| crystal | space group | case | functional | remark | result |
|---|---|---|---|---|---|
| orthorhombic Ca$_{2}$MgZn$_{4}$Al$_{3}$ | #21 | aluminum-site germanium ($\mathrm{Ge_{Al}}$) (5-fold site), substitution level 1/9 | LDA | - | D(E) averaged from about 0.4 eV below to about 0.4 eV above E$_{F}$ 0.402 states/eV per atom |
| Ba3InSb2O9 | P-3m1 | neutral Ba vacancy (site 1 of 2), 45-atom cell | r²SCAN | - | mean outward NN displacement Δr around the defect 0.109 angstrom; largest host-atom relaxation distance 0.131 angstrom |
| Mg3Ru3Ga2B | P-62m | neutral Mg-on-Ru antisite, 27-atom cell, from the pure elements | PBEsol | - | energy of formation 0.5 eV |
| monoclinic La$_{4}$InGe | #11 | neutral lanthanum vacancy defect ($\mathrm{v_{La}}$) (next to 2 Ge and 1 In), simulation box of 24 atoms | r²SCAN | - | D(E) averaged from about 0.4 eV below to about 0.4 eV above E$_{F}$ 0.998 states/eV per atom |
| tetragonal Ti$_{2}$Pt$_{2}$Pd | #127 | neutral interstitial hydrogen atom ($\mathrm{H_{i}}$), vs. pure elements, 30 atoms/cell | r2SCAN+SOC | doubtful: it includes the strain energy of another functional's geometry | energy of formation 0.1 eV |
| monoclinic CaMnF$_{6}$ | #12 | (1 0 0) face, t$_{film}$ = 3.9 Å | SevenNet-0+D3(BJ) (machine-learned potential) | - | E$_{surf}$ 0.4 J m-2 |
| tetragonal actinium oxychloride (AcOCl) | #129 | (1 0 0) face, t$_{film}$ = 6.3 Å | MACE-MPA-0 (machine-learned potential) | - | E$_{surf}$ 0.7 J m-2 |
| trigonal Ba$_{3}$MnSb$_{2}$O$_{6}$ | #164 | (10-10) face, t$_{film}$ = 10.0 Å | CHGNet 0.3.0 (machine-learned potential) | - | E$_{surf}$ 0.4 J m-2 |